Computed values

tetragonal U2Ir2Sn (space group P4/mbm), neutral antisite iridium on the tin sublattice, 30-atom cell / PBEsol / average DOS within approximately ±0.4 eV of the Fermi level 2.189 states/eV per atom / spin polarization near the Fermi level 41.14 % / total spin moment per cell 9.517 Bohr magnetons / maximum spin magnetic moment on a single atom 0.778 Bohr magnetons
trigonal ZrPt3Se5Te3 (space group P3m1), neutral missing selenium atom (site 3 of 5), 36-atom cell / HSE06 / average DOS within approximately ±0.4 eV of the Fermi level 0.248 states/eV per atom
rhombohedral LaYPS (space group R3m), tellurium at the sulfur position, 1 in 7 / MS-PBEl / average DOS within approximately ±0.4 eV of the Fermi level 0.351 states/eV per atom
orthorhombic TaRuRh2 (space group Cmcm) / r2SCAN+SOC / average DOS within approximately ±0.4 eV of the Fermi level 0.767 states/eV per atom
hexagonal Ti5Ge3 (space group P6_3/mcm), lithium at the germanium position, 16.7% Li / LDA / average DOS within approximately ±0.4 eV of the Fermi level 0.929 states/eV per atom
cubic Y3SnC (space group Pm-3m), cadmium at the tin position, 1 in 8 / r²SCAN / average DOS within approximately ±0.4 eV of the Fermi level 0.370 states/eV per atom
tetragonal ordered W0.75Mo0.25Si2 (space group P4/mmm), neutral antisite molybdenum on the tungsten sublattice (site 2 of 2), 48-atom cell / PBEsol / average DOS within approximately ±0.4 eV of the Fermi level 0.129 states/eV per atom
hexagonal Ti6Ga2C (space group P-62m), zirconium at the titanium position (14-fold site), 1 in 18 / HSE12s / average DOS within approximately ±0.4 eV of the Fermi level 0.499 states/eV per atom
B2 PdAl (space group Pm-3m) / LDA / average DOS within approximately ±0.4 eV of the Fermi level 0.315 states/eV per atom
tetragonal AuCu2GaS4 (space group I-42m) / HSEsol / average DOS within approximately ±0.4 eV of the Fermi level 0.471 states/eV per atom
cubic HfPdAgIn (space group F-43m) / LDA / average DOS within approximately ±0.4 eV of the Fermi level 0.405 states/eV per atom
monoclinic CaMgAl (space group C2/m), neutral antisite magnesium on the aluminum sublattice, 36-atom cell / OFR2 / average DOS within approximately ±0.4 eV of the Fermi level 0.560 states/eV per atom
monoclinic HfPtSe3Te (space group C2/m) / MS-B86bl / average DOS within approximately ±0.4 eV of the Fermi level 0.216 states/eV per atom
rhombohedral Cu4Zn3 (space group R-3), aluminum at the zinc position, 1 in 12 / r²SCAN / average DOS within approximately ±0.4 eV of the Fermi level 0.255 states/eV per atom
SrMg4Ag2 (space group P42/mnm) / HSE12s / average DOS within approximately ±0.4 eV of the Fermi level 0.366 states/eV per atom
trigonal Cs2TcF6 (space group P-3m1), neutral fluorine self-interstitial, 27-atom cell / LDA / average DOS within approximately ±0.4 eV of the Fermi level 0.797 states/eV per atom
tetragonal CoNiCuAl3 (space group P4mm) / HSE06 / average DOS within approximately ±0.4 eV of the Fermi level 0.265 states/eV per atom / spin polarization near the Fermi level -23.44 % / maximum spin magnetic moment on a single atom 1.201 Bohr magnetons
Ba4ScBi3O12 (space group Im-3m), neutral Ba vacancy, 40-atom cell / PBEsol (remark: doubtful: the cell's symmetry or starting geometry may have kept it from a lower structure) / average DOS within approximately ±0.4 eV of the Fermi level 0.140 states/eV per atom
tetragonal TaIrRhZn (space group I-4m2), neutral missing tantalum atom, 32-atom cell / HSE06 / average DOS within approximately ±0.4 eV of the Fermi level 0.318 states/eV per atom
trigonal TiSi2 (titanium disilicide) (space group P3_212), lead at the titanium position, 1 in 9 / PBEsol / average DOS within approximately ±0.4 eV of the Fermi level 0.403 states/eV per atom
trigonal ZrNbAlC (space group P-3m1), tin at the aluminum position, 1 in 8 / LDA / average DOS within approximately ±0.4 eV of the Fermi level 0.384 states/eV per atom
hexagonal Sc4GeN3 (space group P6_3/mmc) / vdW-DF-cx / average DOS within approximately ±0.4 eV of the Fermi level 0.181 states/eV per atom
trigonal NbWCo4 (space group P-3m1), neutral hydrogen interstitial, 36-atom cell / HSE06 / average DOS within approximately ±0.4 eV of the Fermi level 0.785 states/eV per atom
SrAl (space group Cmcm), neutral Al-on-Sr antisite, 32-atom cell / OFR2 / average DOS within approximately ±0.4 eV of the Fermi level 0.639 states/eV per atom